Calculated properties

- Cu3 In2 in C2/m: WC (remark: doubtful: it includes the strain energy of another functional's geometry) ΔH_f 0.1 eV atom⁻¹
- Sr3SSe2 in P-3m1, -0.5% uniaxial strain along [1-100]: HSE06 calculated direct band gap 3.706 eV, E(ε) − E(0) 0.158 meV atom⁻¹, applied uniaxial stress (σ > 0 for tension) -0.341 GPa
- Cu2 S1 Se3 Si1 Zn1 in Cm: r2SCAN lowest q = 0 optical phonon frequency ν_opt (minus sign if imaginary) 68.46 cm^-1
- O3 Pb1 W1 in Pm3̄m: PBEsol volume 13 Å^3/atom